Task: estimate the r²SCAN+rVV10 with independent particles and HSE06's gap, at 589 nm result for RbBr2Cl (Pmc21, No. 26).
Answer: optical birefringence at λ = 589 nm (provided ħω is below the direct bandgap) 1.023 and n at 589 nm (for ħω < direct Eg) 2.27

Task: estimate the r²SCAN with independent particles and HSE06's gap, at 589 nm result for γ-trigermanium tetranitride.
Answer: optical birefringence at λ = 589 nm (provided ħω is below the direct bandgap) 0.000 and n at 589 nm (for ħω < direct Eg) 2.47

Task: estimate the r²SCAN+rVV10 with independent particles and HSE06's gap, at 589 nm result for Zn2SbBF4 (P212121).
Answer: optical birefringence at λ = 589 nm (provided ħω is below the direct bandgap) 0.238 and n at 589 nm (for ħω < direct Eg) 2.16

Task: estimate the r²SCAN+rVV10 with independent particles and HSE06's gap, at 589 nm result for Cd2WS4Br2 (Cm, No. 8).
Answer: optical birefringence at λ = 589 nm (provided ħω is below the direct bandgap) 0.081 and n at 589 nm (for ħω < direct Eg) 3.00

Task: estimate the r²SCAN with independent particles and HSE06's gap, at 589 nm result for Hg3Ge2O5 (C2, No. 5).
Answer: optical birefringence at λ = 589 nm (provided ħω is below the direct bandgap) 1.562 and n at 589 nm (for ħω < direct Eg) 2.89

Task: estimate the r²SCAN+rVV10 with independent particles and HSE06's gap, at 589 nm result for NaBeAs (P63/mmc).
Answer: optical birefringence at λ = 589 nm (provided ħω is below the direct bandgap) 0.341 and n at 589 nm (for ħω < direct Eg) 3.10

Task: estimate the r²SCAN+rVV10 with independent particles and HSE06's gap, at 589 nm result for Cs2Ni3S4 (Fmmm).
Answer: optical birefringence at λ = 589 nm (provided ħω is below the direct bandgap) 0.200 and n at 589 nm (for ħω < direct Eg) 2.58

Q: What does r²SCAN+rVV10 with independent particles and HSE06's gap, at 589 nm give for TcO3F (P-421m)?
A: The optical birefringence at λ = 589 nm (provided ħω is below the direct bandgap) is 0.137 and the n at 589 nm (for ħω < direct Eg) is 2.37.

Task: estimate the r²SCAN with independent particles and HSE06's gap, at 589 nm result for Sr8Al12O21Te2 (P1, No. 1).
Answer: optical birefringence at λ = 589 nm (provided ħω is below the direct bandgap) 0.356 and n at 589 nm (for ħω < direct Eg) 2.02

Q: What does r²SCAN with independent particles and HSE06's gap, at 589 nm give for dipotassium dimolybdate (P-1, No. 2)?
A: The optical birefringence at λ = 589 nm (provided ħω is below the direct bandgap) is 0.130 and the n at 589 nm (for ħω < direct Eg) is 1.97.

Task: estimate the r²SCAN with independent particles and HSE06's gap, at 589 nm result for mercury tin fluoride (Hg3SnF6) (C2/m, No. 12).
Answer: optical birefringence at λ = 589 nm (provided ħω is below the direct bandgap) 0.981 and n at 589 nm (for ħω < direct Eg) 2.21

Task: estimate the r²SCAN with independent particles and HSE06's gap, at 589 nm result for barium mercury oxide (BaHgO2) (R-3m, No. 166).
Answer: optical birefringence at λ = 589 nm (provided ħω is below the direct bandgap) 0.331 and n at 589 nm (for ħω < direct Eg) 1.93

Q: What does r²SCAN with independent particles and HSE06's gap, at 589 nm give for m-disilver dimolybdate?
A: The optical birefringence at λ = 589 nm (provided ħω is below the direct bandgap) is 0.045 and the n at 589 nm (for ħω < direct Eg) is 2.48.

Task: estimate the r²SCAN with independent particles and HSE06's gap, at 589 nm result for Ca11Si4O18S (I4/mmm, No. 139).
Answer: optical birefringence at λ = 589 nm (provided ħω is below the direct bandgap) 0.015 and n at 589 nm (for ħω < direct Eg) 1.77

Q: What does r²SCAN with independent particles and HSE06's gap, at 589 nm give for In2(BF4)F (Pnnm)?
A: The optical birefringence at λ = 589 nm (provided ħω is below the direct bandgap) is 0.131 and the n at 589 nm (for ħω < direct Eg) is 1.90.

Q: What does r²SCAN+rVV10 with independent particles and HSE06's gap, at 589 nm give for rubidium copper tantalum selenide (Rb2CuTaSe4) (Fddd, No. 70)?
A: The optical birefringence at λ = 589 nm (provided ħω is below the direct bandgap) is 0.233 and the n at 589 nm (for ħω < direct Eg) is 2.40.

Q: What does r²SCAN+rVV10 with independent particles and HSE06's gap, at 589 nm give for barium indium uranium oxide (Ba3In2UO9) (P-3m1, No. 164)?
A: The optical birefringence at λ = 589 nm (provided ħω is below the direct bandgap) is 0.022 and the n at 589 nm (for ħω < direct Eg) is 2.06.

Task: estimate the r²SCAN with independent particles and HSE06's gap, at 589 nm result for K4CaZnSe4 (I222).
Answer: optical birefringence at λ = 589 nm (provided ħω is below the direct bandgap) 0.080 and n at 589 nm (for ħω < direct Eg) 2.07

Q: What does r²SCAN+rVV10 with independent particles and HSE06's gap, at 589 nm give for Si6ICl2 (C2/m, No. 12)?
A: The optical birefringence at λ = 589 nm (provided ħω is below the direct bandgap) is 0.209 and the n at 589 nm (for ħω < direct Eg) is 2.92.

Q: What does r²SCAN with independent particles and HSE06's gap, at 589 nm give for indium tin fluoride (InSn2F5) (P-1, No. 2)?
A: The optical birefringence at λ = 589 nm (provided ħω is below the direct bandgap) is 0.162 and the n at 589 nm (for ħω < direct Eg) is 1.98.

Q: What does r²SCAN+rVV10 with independent particles and HSE06's gap, at 589 nm give for Hg3Zn2(PO4)2 (P21/c, No. 14)?
A: The optical birefringence at λ = 589 nm (provided ħω is below the direct bandgap) is 0.715 and the n at 589 nm (for ħω < direct Eg) is 2.20.

Task: estimate the r²SCAN+rVV10 with independent particles and HSE06's gap, at 589 nm result for Cs4ZrTe3Se (R3c, No. 161).
Answer: optical birefringence at λ = 589 nm (provided ħω is below the direct bandgap) 0.080 and n at 589 nm (for ħω < direct Eg) 2.29

Task: estimate the r²SCAN+rVV10 with independent particles and HSE06's gap, at 589 nm result for Na2ZnNCl (P4/mmm).
Answer: optical birefringence at λ = 589 nm (provided ħω is below the direct bandgap) 0.372 and n at 589 nm (for ħω < direct Eg) 1.99